With a photovoltaic cell's simulation (drift-diffusion, with HSE06's gap and AMSET on r2SCAN's bands), we obtain for chalcopyrite CdSiAs2 (space group #122) (light: sun, lifetime: 1, gap: HSE06, bands: semilocal) a power conversion efficiency (PCE) under sunlight of 18.5 %, an open-circuit voltage under solar illumination of 0.84 V, a short-circuit current per unit incident power under solar illumination of 277 mA/W and a fill factor under solar illumination of 79 %.
With a photovoltaic cell's simulation (drift-diffusion, with HSE06's gap and AMSET on r2SCAN's bands), we obtain for In3Te4Br (space group #33) a power conversion efficiency (PCE) under sunlight of 15.2 %, a fill factor under solar illumination of 80 %, a short-circuit current per unit incident power under solar illumination of 198 mA/W and an open-circuit voltage under solar illumination of 0.96 V.
With a photovoltaic cell's simulation (drift-diffusion, with HSE06's gap and AMSET on r2SCAN's bands), we obtain for CdAlSbTe (space group #160) (light: sun, lifetime: 1, gap: HSE06, bands: semilocal) a power conversion efficiency (PCE) under sunlight of 19.1 %, an open-circuit voltage under solar illumination of 0.94 V, a short-circuit current per unit incident power under solar illumination of 253 mA/W and a fill factor under solar illumination of 81 %.
Calculations on Ag2InAlTe4 (space group #82) (light: sun, lifetime: 1, gap: HSE06, bands: semilocal) with a photovoltaic cell's simulation (drift-diffusion, with HSE06's gap and AMSET on r2SCAN's bands) yield a power conversion efficiency (PCE) under sunlight of 17.8 %, an open-circuit voltage under solar illumination of 0.72 V, a short-circuit current per unit incident power under solar illumination of 321 mA/W and a fill factor under solar illumination of 77 %.
Calculations on In3Te4I (space group #5) (light: sun, lifetime: 1, gap: G0W0, bands: semilocal) with a photovoltaic cell's simulation (drift-diffusion, with G0W0's gap and AMSET on r2SCAN's bands) yield a power conversion efficiency (PCE) under sunlight of 18.1 %, an open-circuit voltage under solar illumination of 1.00 V, a short-circuit current per unit incident power under solar illumination of 222 mA/W and a fill factor under solar illumination of 81 %.
Calculations on AgZn2InSe4 (space group Pc) with a photovoltaic cell's simulation (drift-diffusion, with HSE06's gap and AMSET on r2SCAN's bands) yield a power conversion efficiency (PCE) under sunlight of 18.3 %, a fill factor under solar illumination of 78 %, a short-circuit current per unit incident power under solar illumination of 279 mA/W and an open-circuit voltage under solar illumination of 0.84 V.
Calculations on MgHg2Se3 (space group #44) with a photovoltaic cell's simulation (drift-diffusion, with HSE06's gap and AMSET on r2SCAN's bands) yield a power conversion efficiency (PCE) under sunlight of 10.5 %, a fill factor under solar illumination of 65 %, a short-circuit current per unit incident power under solar illumination of 428 mA/W and an open-circuit voltage under solar illumination of 0.37 V.
With a photovoltaic cell's simulation (drift-diffusion, with HSE06's gap and AMSET on r2SCAN's bands), we obtain for NaBa3Sc2InAs2O5 (space group I-4m2) (light: sun, lifetime: 1, gap: HSE06, bands: semilocal) a power conversion efficiency (PCE) under sunlight of 15.3 %, an open-circuit voltage under solar illumination of 0.89 V, a short-circuit current per unit incident power under solar illumination of 230 mA/W and a fill factor under solar illumination of 74 %.